According to PET-OMAD-S (machine-learned potential), Rb2Sb2STeSe2 (P1, triclinic) (remark: doubtful: the cell and its end members may not have kept one structure) has an alloy formation enthalpy from the P1 parent compounds Rb2Sb2SSe3 and Rb2Sb2STe3 of 4.279 meV/atom.
According to r²SCAN+D3(BJ), Rb2Sb2STe2Se (P1, triclinic) (remark: doubtful: it includes the strain energy of another functional's geometry) has an alloy formation enthalpy from the P1 parent compounds Rb2Sb2SSe3 and Rb2Sb2STe3 of 13.91 meV/atom.